cubic Y2O3 (Ia-3), F on O's site next to F on O's site, charge -1, spin 1/2, about C1 symmetry, nucleus: Y with 6 O at 2.24 to 2.37 Å, 3.74 Å from the atom with the most spin; r2SCAN on HSE06 geometries; net spin within the atom's Voronoi cell 0.117 electrons
the aqueous cleavage of the Si-N bond of Si(CH2SiH3)(OH)2-NHSiH3 (a cluster model of SiCN) by H2F3⁻, 3 further explicit waters, etchant at 1 mol/L, associative path; LC-ωPBE-D3(BJ)/SMD//B3LYP-D4 (remark: this method missed its lab check; ωB97M-V's Si-N barriers are far below those from measured etch rates); free energy of activation ΔG_act (25 °C, max. rise from reactants or any prior minimum) 61.2 kJ mol⁻¹; log₁₀(k_TST/s⁻¹) per bond (25 °C, [etchant] = 1 M) 2.1
bare Ru(0001) surface, band of the antisymmetric Mo-Cl stretch of Cl bonded to Mo and Ru (one mode per cell) at the reacting site after the step MoCl3* → MoCl2* + Cl* (earlier: MoCl5 dissociates at its bond to Cl, then the fragment gives Cl to the face), 1.0 nm² cell; r2SCAN+rVV10 (remark: such values missed their lab check in r2SCAN+rVV10; other bonds also changed, which the equation doesn't show; the product may have lower forms); wave number (harmonic) 352 1/cm
3C-SiC (F-43m), B on Si's site next to C on Si's site, 3C polytype, charge 0, Cs symmetry, local vibrational mode: the 5th highest of 6, in a phonon gap; r²SCAN (remark: its lab check passed, but had no case like this); wave number within the harmonic approximation 681 1/cm; ω_harm (¹²C → ¹³C at the defect's C) 678 1/cm
pristine Co(0001), ordered monolayer of the thiol C6H5F9S (R-SH → RS* + ½ H2, R = 1H,1H,2H,2H-perfluorohexyl), 3.17 molecules per nm², 1 per cell; r2SCAN+rVV10 on rev-vdW-DF2 geometries (remark: this kind of calculation missed its lab check; such changes were mostly too negative); ΔWF upon coating -0.78 eV
W (Pm-3n), Au on W's site, the lowest of the inequivalent sites; RPBE on r2SCAN geometries (remark: not checked against measurements); E_sol(Au) vs. bulk Au 1.28 eV
diamond cubic Si (Fd-3m, cubic), complex formed by substitutional Se and substitutional N, charge 0, spin 1/2, about C3v symmetry, nucleus: Si with 4 Si at 2.36 Å, 5.88 Å from the atom with the most spin, mean of 6 alike; r2SCAN on HSE06 geometries (remark: the cell is far too small for this state; sensitive to the k-mesh); net spin within the atom's Voronoi cell 0.007 electrons
polar Pca2₁ HfO2 containing Y on 12.5% of cation sites together with compensating O-site vacancies on 3.12% of O sites, (111) film at 0% biaxial strain, one quasi-random Hf28Y4O62 cell, uniform polarization reversal through the tetragonal structure; r2SCAN+rVV10 (remark: not checked against measurements; the tetragonal structure is distorted); transition-state energy for polarization switching, relative to the initial polar state 40.6 meV per formula unit; relative energy of the reversed state (initial state = 0, dopants not redistributed) 35.8 meV per formula unit; spontaneous polarization Ps (half the switched charge along c) 37.4 μC/cm²; out-of-plane spontaneous polarization 21.7 μC/cm²
the reaction SiI* + H* → HI* + Si* on Si-terminated HfSi(210) (axes b < c < a); RPBE//rev-vdW-DF2 (remark: the path's real top is probably higher; only an estimate, as no saddle converged); ΔE‡ from the separately adsorbed reactants 1.14 eV
alpha-Al2O3 (R-3c), As on O's site, net spin 1 μB at charge 0 and 0 μB at charge -1; HSE06 (remark: such values missed their lab check); E(q = 0, Req of q = -1) − E(q = 0, Req of q = 0) 1.16 eV; Huang–Rhys S of the final charge state 0 after a vertical transition at the geometry of charge state -1 16; effective phonon energy ħΩ in charge state 0, along the 0/-1 configuration coordinate 62 meV; E(q = -1, Req of q = 0) − E(q = -1, Req of q = -1) 1.18 eV; Huang–Rhys S of the final charge state -1 after a vertical transition at the geometry of charge state 0 16; effective phonon energy ħΩ in charge state -1, along the 0/-1 configuration coordinate 64 meV
the aqueous cleavage of the Si-N bond of SiF3-N(SiH3)2 (a cluster model of silicon nitride) by HF, 4 further explicit waters, etchant at 1 mol/L, associative path; ωB97M-V/SMD//B3LYP-D4 (remark: this method missed its lab check); reactant-complex free energy at 25 °C, referenced to the free reactants 33.9 kJ mol⁻¹; Gibbs free energy of the first intermediate (adduct) relative to the separated reactants at 25 °C -8.0 kJ mol⁻¹; ΔG of TS2 vs. separated reactants (H transfer, 25 °C) 18.4 kJ mol⁻¹; second-intermediate free energy referenced to the free reactants (adduct, 25 °C) 6.1 kJ mol⁻¹; relative Gibbs energy of the third transition state (Si-O bond formation, 25 °C, separated reactants = 0) 16.6 kJ mol⁻¹; free energy of adduct intermediate IM3 with respect to the isolated reactants at 25 °C -32.9 kJ mol⁻¹
the reaction 4 HfCpCl3(g) + 1/2 H2(g) + 2 SiH4(g) → HfSi2(s) + 3 HfCl4(g) + 17/2 C2H2(g) + 3 CH4(g); RPBE//rev-vdW-DF2 (remark: this method missed its lab check, putting depositions too far uphill); E_elec(products) − E_elec(reactants) 15.30 eV; Gibbs free energy change at 200 °C for gaseous reactants and products each at 1 bar 8.84 eV; Gibbs free energy change at 300 °C for gaseous reactants and products each at 1 bar 7.55 eV; Gibbs free energy change at 400 °C for gaseous reactants and products each at 1 bar 6.26 eV
bismuth-doped diamond (Fd-3m, 0.781% of C sites substituted, 1.4×10²¹ cm⁻³), periodic array of neutral dopants, at the undoped r2SCAN lattice, no spin-orbit coupling; LAK on r2SCAN geometries (remark: not checked against measurements; its carriers are neither clearly free nor bound); Ω_cell × rms electron–dopant matrix element Mkk′ for k and k′ 0.88 Å⁻¹ apart at 0.00 eV from the band edge 13 eV Å³
amorphous-phase GeO2, one NH3 molecule, at one cell's bottleneck, in a ring of 11 Ge and 11 O atoms, centred 1.67 Å from the nearest atom of the undisturbed glass, closest contact H to O 2.16 Å; transition-state theory on r2SCAN+rVV10 (remark: not checked against measurements; a learned potential made the glass; a lower path may be missing; uncertain by an order of magnitude or more; a real film may be far more permeable); log10 of that cell's dilute-gas permeability in mol/(m s Pa) at 200 °C -15.1; log10 of that cell's dilute-gas permeability in mol/(m s Pa) at 400 °C -15.0
tetragonal Bi2O2Se (I4/mmm, tetragonal), (001) cleavage, anti-ThCr2Si2-type structure, a cut that shares one atomic plane's atoms between the two sides, with O outermost on both sides; r²SCAN (remark: not checked against measurements; the clean faces are a reconstruction, which may need heat to form; may depend on the slab's thickness); relaxed cleavage energy (sum over both faces, 1×1 cell) 2.42 J m-2
aqueous [WO3(C2H4NO2)(C2H5NO2)]⁻, octahedral, singlet, ligand bound by 1 amine N and 2 carboxyl O, protonated at amine N; ligand, in any protonation state: glycinate; ωB97M-V/SMD//B3LYP-D4 with 12 explicit outer waters; net IAO charge on the outer-sphere waters -0.36 e
bare Pd(111), Si atom (in Cl2Si; bonded to 2 Cl, and to 3 Pd of the surface) of reacted SiH2Cl2 (split into Cl2Si (on Pd) and 2 × H (on Pd)), coverage 0.95 per nm²; RPBE ΔSCF on r2SCAN+rVV10 geometries (remark: its lab check passed, but had no case like this; other products may be lower); EB(Si 2p3/2) (EF = 0, calibrated to one experimental line) 100.59 eV
a free-standing (201) film of 8 cation layers cut from antipolar orthorhombic (Pbca) HfO2, indexed on a 10.0 × 5.2 × 5.0 Å cell, with 3 H2O taken up on each face per 74 Å² cell; one-shot HSE06 on r2SCAN+rVV10 orbitals and geometries (remark: the same calculation in r2SCAN+rVV10 missed its lab check); surface energy per unit area (mean of both faces, relative to the crystal and free H2O at 0 K) 0.5 J m-2; binding energy per adsorbed H2O relative to the pristine film (negative for favorable binding) -1.703 eV
a-In-Zn-O (cation ratio In:Zn = 2:1), O atom (neighbours Zn at 1.93 Å (which has 4 O), Zn at 2.07 Å (3 O), In at 2.16 Å (6 O), In at 2.41 Å (6 O); 3.54 Å from the defect) at an O vacancy (charge 0; the missing O was bonded to 1 In and 2 Zn; nearest metals Zn at 1.7 Å, In at 1.8 Å, Zn at 2.4 Å, In at 3.5 Å and In at 3.5 Å), 1 eV broadening, energy scale calibrated to ZnO's measured peak; r2SCAN with a full core hole (remark: such values missed their lab check; a learned potential made the glass; includes a lasting rearrangement of the glass); photon energy at which the O K-edge absorption cross section first reaches 0.25 Mb 531.52 eV; center of gravity of the O K-edge absorption from 528 to 548 eV 538.44 eV; 1st peak energy in O K-XANES (of 4 peaks) 533.3 eV; photon energy of O K-edge absorption peak 2 of 4 537.4 eV; O K-edge XANES peak position (peak 3 of 4) 541.9 eV; position of the 4th of 4 absorption peaks at the O K edge 544.2 eV
cuprite Cu2O, C incorporated on the Cu sublattice; r2SCAN with HSE06 band edges; minimum stable charge q_min -1 e
second transition state in the aqueous cleavage of the Ge-O bond of Ge(OH)3-OSiH3 (a cluster model of SiGe's oxide) by water, 1 further explicit water, in pure water, associative path; at this point: Ge-O breaks and 2 H transfers; ωB97M-V/SMD//B3LYP-D4; Ge-O Wiberg bond order (bond to the leaving group) 0.50; IAO charge on the central Ge atom 1.73 e; IAO charge q(O) of the leaving atom -0.98 e
Hf (P63/mmc), cleavage on the (10-10) plane, cut between atomic planes 1.84 Å apart; r²SCAN (remark: r2SCAN probably overstates the clean faces' magnetism); traction at a rigid opening displacement of 1.05 Å 19.7 GPa; traction at a rigid opening displacement of 1.4 Å 16.2 GPa; traction at a rigid opening displacement of 1.9 Å 11.4 GPa; traction at a rigid opening displacement of 2.6 Å 6.05 GPa; traction at a rigid opening displacement of 3.6 Å 1.58 GPa
gas-phase protolysis Ti(NH2)CpCl2 + NH3 → Ti(NH2)2CpCl + HCl; transition-state theory with Eckart tunneling on ωB97M-V//ωB97X-D3(BJ) (remark: this method missed its lab check on rates); log10 of the fraction of collisions leading to reaction at 100 °C (high-pressure limit) -13.2; log10 of the fraction of collisions leading to reaction at 200 °C (high-pressure limit) -11.3; log10 of the fraction of collisions leading to reaction at 300 °C (high-pressure limit) -10.1; log10 of the fraction of collisions leading to reaction at 400 °C (high-pressure limit) -9.3
amorphous Ga-Zn oxide (Ga:Zn = 1:5), O atom (of those within 4 Å) whose 1s level changes most at an O vacancy (charge +2); LAK with a full core hole on r2SCAN geometries (remark: such values missed their lab check; a learned potential made the glass; some sites include a lasting rearrangement of the glass); O K-edge XAS centroid (528–548 eV, 1 eV broadening, calibrated to the measured ZnO peak), averaged over the 5 sites bonded to 1 Ga and 2 Zn 538.61 eV; O K-edge XAS centroid (528–548 eV, 1 eV broadening, calibrated to the measured ZnO peak), averaged over the 12 sites bonded to 1 Ga and 3 Zn 538.56 eV; center of gravity of the O K-edge absorption from 528 to 548 eV (mean of the 3 sites coordinated to 3 Zn, 1 eV broadening, energy scale calibrated to the measured ZnO peak) 538.60 eV; center of gravity of the O K-edge absorption from 528 to 548 eV (mean of the 7 sites coordinated to 4 Zn, 1 eV broadening, energy scale calibrated to the measured ZnO peak) 538.58 eV; O K-edge onset shift relative to the same atom without the defect, averaged over 29 sites -0.29 eV; O K-edge XANES onset shift vs. the same atom without the defect (min of 29 sites) -1.30 eV